compound & case & method & remark & result \\
\hline
a-SiN:H with 20 at.% H (Si$_{44}$N$_{62}$H$_{26}$ model) & reaction Si-H + CH3OH → Si-OCH3 + H2 of one molecule with one Si-H bond, one 1.48 Å bond chosen for a low-energy saddle point, first coordination shell 1 H + 3 N around the attacked Si and 1 Si around the leaving H & rev-vdW-DF2 on r2SCAN+rVV10 geometries & the same calculation in r2SCAN+rVV10 missed its lab check on reaction energies; the glass is a bond-switching model & E$_{products}$ − E$_{reactants}$ (free molecule and empty glass as reactants, byproduct removed to the gas phase) -1.38 eV \\
*CH$_2$C(C)O + *O → *CHC(C)O + *OH on Mo(111) & - & rev-vdW-DF2 & not checked against measurements & ΔE of reaction with adsorbates at infinite separation 0.51 eV \\